{"compound": "Nb_6 cluster on a 1T-HfS2 monolayer", "system": "lowest heaped or upright form", "method": "r2SCAN+rVV10", "minimum Nb–Nb distance within the cluster [Å]": 2.31, "shortest bond length to surface S [Å]": 2.36, "q_B(cluster) [e]": 3.08, "net spin magnetization of the cluster by Hirshfeld partitioning [μ_B]": 0.0, "E_adh, frozen free-cluster reference (positive = bound) [eV]": 10.02}